* LiGaSn2O6 [R3]: HSE06 hybrid DFT calculated bandgap 3.85 eV
* Cd₅SSe₄ [R3m, no. 160]: TASK calculated bandgap 2.00 eV
* BeZn₂CdSe₄ [P4̄2m, no. 111], in the unit cell of BeZn₂CdS₄: evGW@r2SCAN calculated bandgap 3.61 eV
* Pt₂CuAl [Cmmm, no. 65]: HISS calculated bandgap 0.00 eV